First-principles data

formula, symmetry, case, theory, remark, result
amorphous oxide of In and Ga in the atomic ratio 2:1, -, "O atom (bonded to 1 In and 2 Ga; 3.67 Å from the defect) at an O vacancy (charge 0; the missing O was bonded to 1 In and 2 Ga; nearest metals In at 1.5 Å, Ga at 1.9 Å, In at 3.2 Å, Ga at 3.2 Å and Ga at 3.4 Å)", LAK on r²SCAN geometries, such values missed their lab check; a learned potential made the glass; includes a lasting rearrangement of the glass, oxygen-17 quadrupolar coupling C_Q 4.72 MHz
dinickel silicide (Ni2Si), Pnma, "added Ga atom, kick-out configuration on an Si site", DFT (r2SCAN), -, Ga Bader charge 0.45 e; μ(Ga) 0 Bohr magnetons; defect relaxation volume 20.5 Å³; shortest gallium-nickel distance 2.34 Å; shortest gallium-silicon distance 2.64 Å
beta-gallium(III) oxide, -, "F replacing O complexed with Li replacing Ga, charge -1, on the O site with 3 Ga at 1.84 to 1.94 Å and the Ga site with 4 O at 1.84 to 1.87 Å, atom: O with 2 Ga at 1.78 to 1.84 Å and 1 Li at 1.84 Å, 1.8 Å from the defect", PBEsol ΔSCF on r²SCAN geometries, such values missed their lab check, O 1s core-level shift relative to the same site in the perfect crystal -1.62 eV; ΔEB(O 1s) relative to the perfect-crystal O site average -1.51 eV
corundum (aluminum oxide), -, "Rh at an interstitial site, lowest formation energy configuration for each q", hybrid DFT (HSE06), not checked against measurements, "relaxation volume ΔV_rel of the +3 charge state, Fermi energy at the valence band edge 18.1 Å³; relaxation volume in charge state +3 with the Fermi level at the conduction band minimum 42.7 Å³; strain derivative of the defect formation energy, dE_f/dε, for biaxial tension in the (001) plane, q = +3, EF at the VBM 18 meV/%; first derivative of the defect formation energy with respect to tensile strain, [100] uniaxial stress, q = +3, Fermi level pinned at the top of the valence band 6 meV/%"